Compound	Symmetry	Case	Theory	Result
InGa₃NP₂As	Pmm2, orthorhombic	-	HSE	atomic volume 19.5 Å³ per atom
Ba₂VO₄	I4/mmm, tetragonal	+3% biaxial (100) strain at constant perpendicular cell length	PBEsol+SOC	net magnetic moment μ 0.12 Bohr magnetons per atom